Calculations on Hf2In (P63/mmc) with revTPSS (remark: doubtful: it includes the strain energy of another functional's geometry) yield an E_f of -0.16 eV/atom.
Calculations on BaAu3In (I4mm) with PET-MAD-S 1.6 (machine-learned potential) yield an E_f of -0.59 eV/atom.
With PBEsol, we obtain for Cu3Sn4 (C2/m) an E_f of -0.03 eV/atom.
With vdW-DF-C09, we obtain for Sc3Se2S2 (C2/m) (remark: doubtful: it includes the strain energy of another functional's geometry) an E_f of -2.08 eV/atom.